Simulation summary

Calculations on V5Pt [C2/m] (on the lattice of Ta5Pt) with DFT (r2SCAN) yield an average nearest-neighbor distance of 2.794 angstrom and an average first-shell bond length around the V site of 2.993 angstrom. Calculations on KNa2PO3S [#8] (-1.5% biaxial strain in the (001) plane, other dimensions held) with DFT (PBEsol) (remark: without LO-TO splitting) yield an ω_max(Γ) of 1035 cm⁻¹. With PET-OMAD-S (machine-learned potential), we obtain for ordered ScNbSn0.25Ge0.75 [#107] a formation enthalpy of -0.63 eV/atom. With DFT (r2SCAN), we obtain for Mo2Ti3Mn [#166] a density of 7.115 g/cm^3, an average nearest-neighbor distance of 2.509 angstrom, a length of lattice vector a of 5.300 angstrom, a c lattice constant of 11.24 angstrom and a mean Mo-site bond distance (CN = 16) of 3.006 angstrom. With SevenNet-0 (machine-learned potential), we obtain for Ga5N2As2Sb [R3m] (+2% biaxial strain in the (0001) plane) a volume per atom of 20.4 Å3/atom. With DFT-LDA, we obtain for LaCuSn [#216] an isotropic Poisson ratio (VRH) of 0.294, a polycrystalline longitudinal sound velocity of 4.185 km s⁻¹, a polycrystalline transverse sound velocity of 2.259 km s⁻¹ and a Debye temperature from elastic constants of 261.2 K. Calculations on YLuTa2O8 [#5] with DFT (PBEsol) (remark: without LO-TO splitting) yield an ω_max(Γ) of 807 cm⁻¹. Calculations on rhombohedral potassium niobate with DFT (r2SCAN) yield a softest optical mode frequency at q = 0 (negative if unstable) of 185.3 cm⁻¹.